Sr3Ga3Ge2SbO14 [P321] was studied in G0W0 with spin-orbit coupling, where its computed energy band gap equals 5.89 eV.
RbBaSbO4 [P2_12_12_1] was studied in DFT-HSE06, where its computed energy band gap equals 4.62 eV.
Zn3(BO3)2 [R3c] was studied in DFT-r2SCAN, where its computed energy band gap equals 3.27 eV.
GdCu18In8Ga9O36 [P-3m1] was studied in DFT-HSE06, where its computed energy band gap equals 1.92 eV.
ZrVBi [I4/mmm] was studied in r2SCAN+rVV10, where its computed energy band gap equals 0.00 eV.
Cu6MnHfSb6F42 [R-3] was studied in DFT-HSE06, where its computed energy band gap equals 0.75 eV.
Within DFT-HSE06, NaGaGeSe4 [I-4] is found to have a computed energy band gap of 2.99 eV.
Within DFT-HSE06, GePH4Cl3 [R3m] is found to have a computed energy band gap of 2.64 eV.
Within DFT-r2SCAN, Tb3IrTe2 [C2/m] (remark: 4f levels left out) is found to have a computed energy band gap of 0.00 eV.
Within DFT-HSE06, Sr2Bi2O7 [Fd-3m] is found to have a computed energy band gap of 0.00 eV.
Within r2SCAN+rVV10, Cs9Sc20S32 [P-3m1] is found to have a computed energy band gap of 0.00 eV.
Within DFT-HSE06, Hf2Pt2SnGe [R3m] is found to have a computed energy band gap of 1.33 eV.